First-principles data

TlNbI3Br2Cl (P1) was studied in vdW-DF-cx, where its density equals 5.03 g/cm³ and its energy above competing phases equals 30 meV/atom.

Within r2SCAN, SrLa2C6 (P21) is found to have a density of 4.79 g/cm³, an energy above competing phases of 11 meV/atom and a cohesive energy of 6.46 eV/atom.

Y6ScS8 (Fm-3m) was studied in r2SCAN, where its density equals 4.19 g/cm³, its energy above competing phases equals -2 meV/atom, its cohesive energy equals 5.81 eV/atom and its states at Fermi level equals 0.36 per eV per atom.

MgGa12O19 (R-3, no. 148) was studied in r2SCAN, where its density equals 5.79 g/cm³, its energy above competing phases equals 18 meV/atom and its cohesive energy equals 4.94 eV/atom.